Computed values

At the r2SCAN meta-GGA level, Y₈CP₃Se₃ (space group R-3m) shows a ⟨q_Bader⟩(Y) of 1.68 e, a ⟨q_Bader⟩(C) of -2.36 e, a ⟨q_Bader⟩(P) of -2.11 e and a ⟨q_Bader⟩(Se) of -1.58 e.
According to r2SCAN meta-GGA, IrCuZn₄ (space group Cmcm) has a ⟨q_Bader⟩(Ir) of -1.04 e, a ⟨q_Bader⟩(Cu) of -0.03 e and a ⟨q_Bader⟩(Zn) of 0.27 e.
According to r2SCAN meta-GGA, Hf₃PdC (space group Cmcm) has a ⟨q_Bader⟩(Hf) of 1.47 e, a ⟨q_Bader⟩(Pd) of -2.09 e and a ⟨q_Bader⟩(C) of -2.31 e.
According to r2SCAN+rVV10, V2PTe2 (space group R-3m) has a ⟨q_Bader⟩(V) of 1.18 e, a ⟨q_Bader⟩(P) of -1.40 e and a ⟨q_Bader⟩(Te) of -0.48 e.
At the r2SCAN meta-GGA level, MnFe₁₅ (space group Pm-3m) shows a ⟨q_Bader⟩(Mn) of 0.30 e and a ⟨q_Bader⟩(Fe) of -0.02 e.
At the r2SCAN+rVV10 level, C14H28N2O4 (space group P-1) shows a ⟨q_Bader⟩(C) of 0.28 e, a ⟨q_Bader⟩(H) of 0.13 e, a ⟨q_Bader⟩(O) of -1.28 e and a ⟨q_Bader⟩(N) of -1.20 e.
According to r2SCAN meta-GGA, Ca₃Au₃Sn₂ (space group Cmcm) has a ⟨q_Bader⟩(Ca) of 1.41 e, a ⟨q_Bader⟩(Au) of -1.33 e and a ⟨q_Bader⟩(Sn) of -0.13 e.
According to r2SCAN meta-GGA, Ba₃Pd₂Zn₄ (space group C2/m) has a ⟨q_Bader⟩(Ba) of 1.14 e, a ⟨q_Bader⟩(Pd) of -1.04 e and a ⟨q_Bader⟩(Zn) of -0.34 e.
According to r2SCAN meta-GGA, HfZrAg2Ge4 (space group P4mm) has a ⟨q_Bader⟩(Hf) of 1.55 e, a ⟨q_Bader⟩(Zr) of 1.51 e, a ⟨q_Bader⟩(Ag) of -0.21 e and a ⟨q_Bader⟩(Ge) of -0.66 e.
At the r2SCAN meta-GGA level, Na₅TaO₅ (space group C2/c) shows a ⟨q_Bader⟩(Na) of 0.86 e, a ⟨q_Bader⟩(Ta) of 2.84 e and a ⟨q_Bader⟩(O) of -1.43 e.
According to r2SCAN meta-GGA, CaY₅Zn₄ (space group P4/mmm) has a ⟨q_Bader⟩(Ca) of 1.08 e, a ⟨q_Bader⟩(Y) of 1.08 e and a ⟨q_Bader⟩(Zn) of -1.63 e.
At the r2SCAN+rVV10 level, Tl₃OBr (space group P6₃/mmc) shows a ⟨q_Bader⟩(Tl) of 0.63 e, a ⟨q_Bader⟩(O) of -1.18 e and a ⟨q_Bader⟩(Br) of -0.69 e.